Calculated properties

[rev-vdW-DF2] C substituting for one Ru atom at a depth of 0.7 Å in Ru(10-10), C displaced from the lattice site after relaxation: C height above the topmost atoms of the clean surface = 0.25 angstrom, deviation of the carbon atom from the regular lattice position = 1.43 angstrom, r(C–nearest Ru) = 1.92 angstrom, Bader charge of the carbon atom = -0.57 e, maximum host-atom displacement Δr_max = 0.26 angstrom
[RPBE//r2SCAN+rVV10] α-quartz SiO2(0001) with 9.7 geminal silanols per nm², etch step (*O)2Si(OH)2 + H3PO4(g) → (*O)Si(OH)2(OPO(OH)2) + *OH (H3PO4 breaking the Si-O back bond), 1.44 nm² cell (remark: r2SCAN+rVV10 missed its lab check on barriers): activation barrier relative to the adsorbed reactants = 2.36 eV, TS energy relative to isolated reactants = 2.00 eV, Ea (reverse) = 0.91 eV
[DD-PBE0 on HSE06 geometries] diamond cubic Si (#227), Au-N pair (AuSi–NSi), charge +1, spin 1/2, about C1 symmetry, nucleus: Si with 4 Si at 2.32 to 2.36 Å, 6.09 Å from the atom with the most spin: spin density integrated over the atom's Voronoi cell = 0.040 electrons
[r2SCAN with half a core hole] amorphous-phase InGaZnO4, O atom (neighbours Ga at 1.91 Å (which has 5 O), Zn at 2.01 Å (4 O), In at 2.17 Å (5 O), In at 2.21 Å (5 O); 2.6 Å from the defect) at an O vacancy (charge +2; the missing O was bonded to 2 In, 1 Ga and 1 Zn; nearest metals In at 2.3 Å, Zn at 2.4 Å, In at 2.5 Å, Ga at 2.8 Å and Zn at 3.3 Å), broadening = 1 eV, energy calibrated to expt. ZnO peak (remark: such values missed their lab check; a learned potential made the glass): O K-edge onset energy (σ = 0.25 Mb) = 532.31 eV, O K-edge XAS centroid (528–548 eV) = 538.73 eV, photon energy of the 1st of 2 absorption maxima at the oxygen K edge = 535.5 eV, O K-edge absorption peak energy (2nd of 2 peaks) = 538.8 eV
[DD-RSH-CAM] Si2ON2 (#36), substitutional C impurity at the Si site (CSi) (remark: the host's gap may be too wide): (0/-2) defect level above the top of the valence band = 6.21 eV, (0/-2) defect level below the bottom of the conduction band = 1.90 eV
[r2SCAN] O vacancy with added Cl near the amorphous SiO2/amorphous InGaZnO4 interface (model 2), 5.7 Å from interface 1 on the amorphous SiO2 side (remark: one site in one model; shallow levels aren't counted): stable charge q between the valence and conduction band edges of a-InGaZnO4 = 1 e
[r2SCAN+rVV10] Hf(OiPr)4 adsorbed on hydroxylated α-Al2O3(0001), with 15.3 bridging OH per nm², coverage 0.73 per nm², intact: minimum Hf-O distance between adsorbate Hf and surface O = 2.29 angstrom, shortest hydrogen bond donated by surface O-H groups, H···O distance = 1.79 angstrom, largest Hf-O bond length change upon adsorption = 0.090 angstrom, largest C-O bond length change upon adsorption = 0.021 angstrom
[r2SCAN] amorphous In-Ga-Zn oxide (In:Ga:Zn = 3:1:2), In atom (neighbours O at 2.05, 2.15, 2.21 and 2.50 Å; H at 1.78 Å; nearest metal Zn at 3.31 Å; 1.78 Å from the defect) at an O vacancy holding one H (charge +1; as H on metal; the missing O was bonded to 2 In and 1 Ga; nearest metals In at 2.0 Å, In at 2.4 Å, Ga at 2.4 Å, Ga at 3.2 Å and Zn at 3.5 Å) (remark: such values missed their lab check, which had only other elements; a learned potential made the glass; the sign means little, as η is near 1): ¹¹⁵In nuclear quadrupole coupling constant (C_Q) = -245 MHz, quadrupolar asymmetry parameter ηQ = 0.90